Calculated properties

With PBEsol on HSE06 geometries, we obtain for the Va_O-H_i associate in monoclinic hafnia (space group P21/c) (charge -2, spin 1/2, on the O site with 4 Hf at a mean 2.20 Å, about C1 symmetry, nucleus: Hf with 1 H at 2.05 Å and 6 O at 2.06 to 2.28 Å, 3.22 Å from the atom with the most spin) (remark: hardly checked against measurements for such a metal; the orbital term is left out, and may be large; the isotropic part lacks core polarization) a ¹⁷⁷Hf isotropic hyperfine parameter a_iso of 18.1 MHz and a ¹⁷⁷Hf anisotropic hyperfine parameter b (A∥ = a + 2b) of 3.43 MHz.